Simulation summary

Compound	Symmetry	Case	Theory	Result
GaP	F-43m	Ga-site In in the core of the 90° Ga-core Shockley partial, Burgers vector 1/6⟨112⟩, line along ⟨110⟩, glide plane (111), core structure: glide set, with the double-period reconstruction, one defect per 15.4 Å of line	r²SCAN	d_min(In–X) in bulk, X = any neighboring atom, charge state 0 2.50 Å; Löwdin charge of In in the bulk, charge state 0 0.32 e; V_rel in bulk (charge state 0) 10.0 Å³
AlAs	F-43m	In on Al's site at the Al core of the 90° Shockley partial, Burgers vector 1/6⟨112⟩, line along ⟨110⟩, glide plane (111), core structure: glide set, with the double-period reconstruction, one defect per 16.1 Å of line	r²SCAN	nearest-neighbor distance of In at the dislocation core, charge state 0 2.64 Å; Löwdin charge on In at the dislocation core in charge state 0 0.13 e; distance of the lowest-energy site from the dislocation core centre, charge state 0 3.0 Å; excess Voronoi cell volume in the defect-free core at its preferred segregation site (charge state 0) 5.0 %